Calculated properties

Compound; Symmetry; System; Functional; Remark; Pd-C bond length (4 nearest C atoms) [angstrom]; Radial force constant kr between Pd and each of its 4 nearest C neighbours [eV/Å²]
3C-SiC; F-43m; Pd on Si's site, charge +2; r2SCAN; -; 2.02; 7.4
cubic diamond (C); -; substitutional Pd atom (PdC), in the q = +2 charge state; HSE06; from a small supercell, whose images affect the defect strongly; 1.83; 26.5